First-principles data

initially clean rutile SnO$_2$(110) with 2.3 adsorbed HBr molecules per nm², 1.29 nm^2 surface supercell | r2SCAN+rVV10 (remark: sensitive to the slab's thickness) | shift of the vacuum level from the unmodified surface (against the potential deep in the slab): -0.09 eV
prereaction complex for gas-phase formation of Ta(HCOO)(CH$_3$)$_2$Cl$_2$ and CH$_4$ from Ta(CH$_3$)$_3$Cl$_2$ and HCOOH by protonolysis, total electron spin 0 | ωB97X-D3(BJ) | entropy at 298 K and 1 bar relative to the separated reactants: -165.2 J/(mol K) | Cl-H distance (additional bond between the two reactants): 2.14 Å | Cl-H Mayer bond order (additional bond between the two reactants): 0.12 | total Hirshfeld charge on the first reactant's atoms: -0.13 e